At the ωB97M-V/SMD//B3LYP-D4 level, the initial intermediate in aqueous-phase Si–Sn bond breaking by OH⁻ in the SiH<sub>2</sub>(OH)–SnH<sub>3</sub> cluster model of SiGeSn (3 further explicit waters, etchant at 1 mol/L, associative path; at this point: adduct) shows a Si-Sn Wiberg bond order (bond to the leaving group) of 0.88, an intrinsic atomic orbital charge on the central Si of 0.89 e and an intrinsic atomic orbital charge on the leaving Sn of 0.32 e. At the ωB97M-V/SMD//B3LYP-D4 level, the initial intermediate in aqueous-phase Si–Sn bond breaking by OH⁻ in the SiH<sub>3</sub>–SnH<sub>3</sub> cluster model of SiGeSn (3 further explicit waters, etchant at 1 mol/L, associative path; at this point: adduct) shows a Si-Sn Wiberg bond order (bond to the leaving group) of 0.91, an intrinsic atomic orbital charge on the central Si of 0.52 e, an intrinsic atomic orbital charge on the leaving Sn of 0.40 e and a Si-O Wiberg bond order (new bond) of 0.36. At the ωB97M-V/SMD//B3LYP-D4 level, the first transition state in the aqueous oxidation of the Si-Sn bond of SiF3-SnH3 (a cluster model of SiGeSn) by H2O2 (3 further explicit waters, etchant at 1 mol/L, multistep oxidation; at this point: Si-O forms and H transfer) shows a Si-Sn Wiberg bond order (bond to the leaving group) of 0.89, an intrinsic atomic orbital charge on the central Si of 1.59 e, an intrinsic atomic orbital charge on the leaving Sn of 0.42 e and a Si-O Wiberg bond order (forming bond) of 0.36.